Calculated properties

BaSrGa2Ge2 (P-3m1); DFT-r2SCAN (remark: metallic, and in good metals electrons carry most of the heat); B/G ratio: 1.22; longitudinal sound velocity: 4.34 km s⁻¹; shear-wave speed c_s: 2.72 km s⁻¹; average sound velocity: 3.00 km s⁻¹; T_Debye: 300 K; glass limit of κ_lat: 0.61 W/(m·K)
Ca2YZn4Ge4 (No. 71); DFT-r2SCAN; ε_2 at 0.5 eV excluding the intraband (Drude) term: 17; ε_2 at 0.75 eV excluding the intraband (Drude) term: 13; ε_2 at 1 eV excluding the intraband (Drude) term: 14; ε_2 at 1.25 eV excluding the intraband (Drude) term: 14; ε_2 at 1.5 eV excluding the intraband (Drude) term: 15; ε_2 at 2 eV excluding the intraband (Drude) term: 15